DFT-r2SCAN gives ErFe5Al7 intermetallic in Imm2, no. 44 a ρ_calc of 5.64 g/cm^3, an energy relative to competing phases of -3 meV/atom and a N(EF) of 0.37 per eV per atom.

DFT-PBEsol gives Mg32MnPt16Sn15 in Fmm2 a ρ_calc of 7.73 g/cm^3, an energy relative to competing phases of 28 meV/atom and a N(EF) of 0.19 per eV per atom.

DFT-r2SCAN predicts that Co2Pt intermetallic in I4/mmm, no. 139 has a ρ_calc of 13.92 g/cm^3, an energy relative to competing phases of 69 meV/atom, a crystal binding energy relative to isolated atoms of 5.10 eV per atom and a N(EF) of 0.76 per eV per atom.

DFT-r2SCAN predicts that GdNa3I2Br4 in P21/c, no. 14 has a ρ_calc of 4.05 g/cm^3, an energy relative to competing phases of 17 meV/atom and a crystal binding energy relative to isolated atoms of 3.30 eV per atom.